DFT results

Compound; Symmetry; System; Theory; Lowest optical phonon at the zone centre (negative if imaginary) [cm⁻¹]
marcasite-type FeP₂; Pnnm; (001)-plane biaxial strain: +4.5%; GGA-PBEsol; 195.4
Hf₂SnO₆; P3̄m1; under 10 GPa; PET-MAD-S 1.6+D3(BJ) (machine-learned potential); 93.61
LiInCl₄; R3̄m; under 2 GPa; GGA-PBEsol; -77.01
La₂TiGaO₆; P4/mmm; -; MACE-MPA-0 (machine-learned potential); 38.58
NbP; I4₁md; +1.6% biaxial (001) strain at constant perpendicular cell length; GGA-PBE; 172.8
GaAlSb₂; P3m1; -; revPBE; 46.58
Zn₄Se₃Te; P3m1; -; Stillinger-Weber (force field); 48.73
NaCu3O2; R-3m; -; GGA-PBE; 54.43
BaS; P6₃/mmc; [11̄00] axis strained uniaxially by +0.8%; GGA-PBEsol; 48.81
TiSi₃C₄; P3m1; -; MACE-MPA-0 (machine-learned potential); 118.7
SnGeO4; Cmmm; +1.8% shear strain between [001] and [010]; GGA-PBEsol; 116.0
Sn₂SSe; Pmm2; [010] axis strained uniaxially by -1%; PET-OMat-S (machine-learned potential); -68.94